Simulation summary

* interstitial Cl in amorphous In-Ga-Zn-O with an In:Ga:Zn atomic ratio of 4:1:1, site hosting it as a chloride ion at q = -1, Cl bound to two Zn (2.33, 2.52 Å) and one In (2.64 Å), Fermi energy at the conduction band edge, ½Cl$_{2}$ reference: HSE06 (relaxed in HSE06) (remark: a learned potential made the glass; not checked against measurements; one site in one model; includes a lasting rearrangement of the glass) E^f (q = -1) -1.03 eV
* cyclo[CCHCHCHCH] on the Si/Ti-terminated C54 TiSi$_{2}$(131) surface (a < b < c setting): rev-vdW-DF2 (remark: this method missed its lab check) formation energy ΔE$_{f}$ with respect to gaseous CH$_{4}$ and H$_{2}$ 4.18 eV
* interstitial H near the interfaces of the ZrO$_{2}$/SiO$_{2}$ stack on Si(001), 1.4 Å into the amorphous ZrO2 from interface 3, the second interface of SiO2 with ZrO2, bonded to 1 O at charge +1, bonded to 2 Zr at charge -1, Fermi level at the VBM of Si, against H2 molecules: DFT (r2SCAN) (remark: one site in one model; not checked against measurements) defect formation energy E$_{f}$ for q = +1 -0.09 eV
* missing O atom near the interface of a SiO$_{2}$ film on GaN(1$\bar{1}$00), 1.5 Å inside amorphous SiO$_{2}$ from interface 1, site coordinated by 2 Si, Fermi level at the valence band maximum of GaN, relative to O$_{2}$ molecules: DFT (r2SCAN) (remark: one site in one model; a nearby site is lower; a lower state of another sort isn't counted; not checked against measurements) defect formation energy E$_{f}$ for q = +1 4.76 eV
* O vacancy near the interface of SiO2 on Si3N4 (model 2), d = 3.2 Å from interface 1 into a-SiO$_{2}$, local coordination 2 × Si, E$_{F}$ = E$_{V}$ (a-Si$_{3}$N$_{4}$), μ ref. O$_{2}$ molecule: hybrid DFT (HSE06) (remark: one site in one model; not checked against measurements) defect formation energy E$_{f}$ for q = +2 5.53 eV, defect formation energy E$_{f}$ for q = +1 6.37 eV, defect formation energy E$_{f}$ for q = 0 5.70 eV, defect formation energy E$_{f}$ for q = -1 9.72 eV
* SiI adsorbate on the silicon-terminated (10$\bar{1}$2) face of TaSi$_{2}$ already covered by 15.7 additional silicon atoms per square nanometer, slab cell with a surface area of 1.53 nm²: RPBE//rev-vdW-DF2 (remark: the same calculation in rev-vdW-DF2 missed its lab check on clean surfaces; the surface itself rearranges; the layer rearranges into a lower form than its reference; the layer is metastable) ΔE$_{form}$ with SiH$_{4}$, HI and H$_{2}$ gases as the energy reference -0.79 eV, shift in adsorption energy vs. the clean surface (positive if weaker) 0.32 eV
* SiH$_{3}$SiH$_{2}$ on the Co/Si-terminated (100) surface of CoSi at an initial Cl coverage of 8.5 atoms nm⁻², slab cell with a surface area of 1.17 nm²: RPBE//rev-vdW-DF2 (remark: the same calculation in rev-vdW-DF2 missed its lab check on clean surfaces; the surface itself rearranges; the layer rearranges into a higher form than its reference, and a lower one may exist) formation energy ΔE$_{f}$ with respect to gaseous SiH$_{4}$ and H$_{2}$ 2.31 eV, shift in adsorption energy vs. the clean surface (positive if weaker) 3.82 eV
* CH2OH adsorbed on Mo(110) precovered with 1.1 PhMe per nm², slab cell with a surface area of 1.75 nm²: optB88-vdW//rev-vdW-DF2 (remark: the same calculation in rev-vdW-DF2 missed its lab check on clean surfaces) ΔE$_{form}$ with CH$_{4}$, H$_{2}$O and H$_{2}$ gases as the energy reference 0.76 eV
* Mo((CH3)3CN)2 adsorbed on Mo/Si-terminated tetragonal MoSi2(110): rev-vdW-DF2 (remark: this method missed its lab check) formation energy relative to Mo(s), CH$_{4}$(g), NH$_{3}$(g) and H$_{2}$(g) 4.03 eV
* CHCCHCHO_ads on platinum (111): rev-vdW-DF2 (remark: this method missed its lab check) ΔE$_{form}$ with CH$_{4}$, H$_{2}$O and H$_{2}$ gases as the energy reference 4.89 eV
* OH adsorbate on Rh(111) with a preadsorbed Me-amd density of 2.5 nm⁻², 1.57 nm² cell, Me-amd: N,N'-dimethylacetamidinate: optB88-vdW//rev-vdW-DF2 (remark: the same calculation in rev-vdW-DF2 missed its lab check on clean surfaces) formation energy ΔE$_{f}$ with respect to gaseous H$_{2}$O and H$_{2}$ -0.13 eV
* Si on Hf's site near the interface of monoclinic HfO2(001) on amorphous SiO2, 1.3 Å into the monoclinic HfO2 from interface 1, at a site bonded to 7 O, Fermi level at the VBM of monoclinic HfO2, against Si and hcp Hf: HISS (remark: one site in one model; a hybrid's energy for a metal is a doubtful reference; not checked against measurements) defect formation energy E$_{f}$ for q = +2 -0.20 eV, defect formation energy E$_{f}$ for q = +1 1.83 eV, defect formation energy E$_{f}$ for q = 0 3.21 eV, defect formation energy E$_{f}$ for q = -1 9.35 eV, defect formation energy E$_{f}$ for q = -2 14.93 eV